surface reaction AlH₂(ads) + CuI(ads) → AlH₂I(ads) + Cu(ads) on Al-terminated θ-CuAl₂(001) | rev-vdW-DF2 (remark: the surface itself rearranges) | Cu-I separation at the saddle point for the dissociating bond: 3.26 angstrom | Al-I bond length in the transition state (forming bond): 3.56 angstrom | imaginary frequency of the transition state (magnitude, rigid slab): 26 cm⁻¹ | change in forward activation energy on including zero-point energy: 0.01 eV